Computed values

When hexagonal perovskite cesium magnesium chloride (+1% biaxial strain in the (0001) plane, other dimensions held) is calculated with DFT (PBE), the lowest optical phonon at the zone centre (negative if imaginary) is 26.86 cm⁻¹, the mean electronic relative permittivity is 2.589, the long-wavelength refractive index (mean over directions) is 1.609 and the birefringence (extraordinary less ordinary index) is 0.019.